Simulation summary

Formula; Space group; Case; Method; Volume per atom [Å3/atom]
Ba2LaTaO6; R-3; -1% biaxial strain in the (11-20) plane; DFT-PBEsol; 15.7
tetragonal Al₄Ta₂Zr; I4/mmm; -; SG4; 17.3